| crystal | method | remark | result |
|---|---|---|---|
| reaction Mo((CH3)3CN)2(N(CH3)2)(NH3)* → Mo((CH3)3CN)2(NH3)* + N(CH3)2* on Mo/N-terminated β-Mo2N(001) | optB88-vdW//rev-vdW-DF2 | the same calculation in rev-vdW-DF2 missed its lab check; the program warned about an electronic state; the barrier may be too low, as DFT didn't follow the whole path | reaction barrier measured from the adsorbed reactant 0.94 eV |
| the reaction CH3CH(CH3)OH* → CH3CH(CH3)O* + H* on W(110) | RPBE//rev-vdW-DF2 | - | reaction barrier measured from the adsorbed reactant 0.45 eV; transition-state energy referenced to the vapor-phase reactant 0.20 eV |